Computed values

At the PBEsol level, AgKCsSb (P2_1/m) (remark: doubtful) shows a reciprocal of the direction-averaged inverse hole effective mass of 1.733 m_0.